DFT results

Formula	Symmetry	Case	Theory	Remark	Result
wurtzite zinc monoxide	-	Auᵢ center, in the lowest form on its migration path	DFT-PBEsol	a rival form or path lies close; not checked against measurements	lowest eigenvalue of the elastic dipole tensor in charge state +1, with the Fermi level at the VBM (positive for lattice expansion) 18.2 eV; P2 (principal elastic dipole components ordered P1 ≤ P2 ≤ P3, positive = expansive), q = +1, EF = E_VBM 18.3 eV; highest elastic dipole principal value for the defect with charge +1, Fermi level at the top of the valence band (expansion positive) 23.4 eV
HfZrO4	Pc	Sc on Hf's site next to Sr on Hf's site, an ordered alloy, in its lowest form at each charge	DD-r²SCAN	the pair may not be bound; not checked against measurements	lowest eigenvalue of the elastic dipole tensor in charge state -3, with the Fermi level at the VBM (positive for lattice expansion) 14.9 eV; P2 (principal elastic dipole components ordered P1 ≤ P2 ≤ P3, positive = expansive), q = -3, EF = E_VBM 25.4 eV; highest elastic dipole principal value for the defect with charge -3, Fermi level at the top of the valence band (expansion positive) 31.8 eV
3C-carborundum	#216	C_Si-N_C associate, in its lowest form at each charge	DFT-HSE06	not checked against measurements	lowest eigenvalue of the elastic dipole tensor in charge state +1, with the Fermi level at the VBM (positive for lattice expansion) -20.9 eV; P2 (principal elastic dipole components ordered P1 ≤ P2 ≤ P3, positive = expansive), q = +1, EF = E_VBM -20.9 eV; highest elastic dipole principal value for the defect with charge +1, Fermi level at the top of the valence band (expansion positive) 2.8 eV
diamond cubic Si	Fd-3m	Te on Si's site next to interstitial Cl, in its lowest form at each charge	DFT-r2SCAN	-	lowest eigenvalue of the elastic dipole tensor in charge state +1, with the Fermi level at the VBM (positive for lattice expansion) 10.8 eV; P2 (principal elastic dipole components ordered P1 ≤ P2 ≤ P3, positive = expansive), q = +1, EF = E_VBM 13.3 eV; highest elastic dipole principal value for the defect with charge +1, Fermi level at the top of the valence band (expansion positive) 34.0 eV